Calculated properties

compound & symmetry & functional & result \\
\hline
NbNiSi$_{3}$ & Cmmm, orthorhombic & vdW-DF3-opt2 & density of states within about 0.2 eV of the Fermi level 0.506 states/eV per atom \\
Ti$_{5}$Pb$_{3}$ & P6$_{3}$/mcm, hexagonal & r2SCAN & lattice constant a 8.172 Å; lattice constant c 5.527 Å; density 8.946 g/cm³; mean distance to the nearest neighbour 2.780 Å; shortest distance from Pb to its first shell of neighbours 2.785 Å; longest distance from Pb to its first shell of neighbours 3.299 Å \\